Calculated properties

The neutral Al vacancy (site 1 of 3) in TiRh6Al5 (space group Cmmm) (36-atom cell) was studied in r²SCAN, where its density of states within about 0.4 eV of the Fermi energy equals 0.294 states/eV per atom.

Within r²SCAN+SOC, the YMoN3(100) surface (space group Ama2) (5.6 Å film) is found to have an ionization potential of 4.4 eV.